{"formula": "Ba2ZrTiO6", "sg": "P4/mmm", "case": "+2.4% uniaxial strain along [001]", "xc": "rSCAN", "calculated smallest direct gap [eV]": 2.351}